Boltzmann equation in r2SCAN run on Cr2AlGa2La3O12 [No. 142], temperature: 300 finished: average phonon linewidth-to-frequency ratio at 300 K from the Boltzmann transport equation with r2SCAN = 1.22 %, fractional contribution of intermode tunnelling to κph at T = 300 K from the phonon Boltzmann equation in r2SCAN = 7.71 %
Boltzmann equation in r2SCAN run on cesium orthophosphate (Cs3PO4) [No. 62], temperature: 300 finished: average phonon linewidth-to-frequency ratio at 300 K from the Boltzmann transport equation with r2SCAN = 21.40 %
Boltzmann equation in r2SCAN run on YV(BO3)2 [R-3], temperature: 300 finished: average phonon linewidth-to-frequency ratio at 300 K from the Boltzmann transport equation with r2SCAN = 1.54 %, fractional contribution of intermode tunnelling to κph at T = 300 K from the phonon Boltzmann equation in r2SCAN = 3.84 %
Boltzmann equation in r2SCAN run on cesium mercury cadmium telluride Cs2HgCd3Te5 [No. 2], temperature: 300 finished: average phonon linewidth-to-frequency ratio at 300 K from the Boltzmann transport equation with r2SCAN = 9.39 %
Boltzmann equation in r2SCAN+rVV10 run on thallium indium tantalum selenide Tl2InTaSe4 [No. 121], temperature: 300 finished: average phonon linewidth-to-frequency ratio at 300 K from the Boltzmann transport equation with r2SCAN = 15.83 %
Boltzmann equation in r2SCAN run on Tl2Cu2SiSe4 [Ibam], temperature: 300 finished: average phonon linewidth-to-frequency ratio at 300 K from the Boltzmann transport equation with r2SCAN = 14.79 %
Boltzmann equation in r2SCAN run on BeKCl2F [No. 62], temperature: 300 finished: average phonon linewidth-to-frequency ratio at 300 K from the Boltzmann transport equation with r2SCAN = 8.92 %
Boltzmann equation in r2SCAN+rVV10 run on CdAgCsTeSe [No. 62], temperature: 300 finished: average phonon linewidth-to-frequency ratio at 300 K from the Boltzmann transport equation with r2SCAN = 8.36 %
Boltzmann equation in r2SCAN run on potassium magnesium phosphide K4MgP14 [No. 2], temperature: 300 finished: average phonon linewidth-to-frequency ratio at 300 K from the Boltzmann transport equation with r2SCAN = 8.11 %
Boltzmann equation in r2SCAN run on cesium mercury zinc phosphide Cs4HgZnP2 [No. 166], temperature: 300 finished: average phonon linewidth-to-frequency ratio at 300 K from the Boltzmann transport equation with r2SCAN = 17.52 %
Boltzmann equation in r2SCAN run on strontium tellurite (SrTeO3) [No. 12], temperature: 300, grain: 20 finished: average phonon linewidth-to-frequency ratio at 300 K from the Boltzmann transport equation with r2SCAN = 4.11 %, fractional contribution of intermode tunnelling to κph at T = 300 K from the phonon Boltzmann equation in r2SCAN = 37.63 %
Boltzmann equation in r2SCAN+rVV10 run on W2Se3S [P-6m2], temperature: 300 finished: average phonon linewidth-to-frequency ratio at 300 K from the Boltzmann transport equation with r2SCAN = 0.19 %, fractional contribution of intermode tunnelling to κph at T = 300 K from the phonon Boltzmann equation in r2SCAN = 0.06 %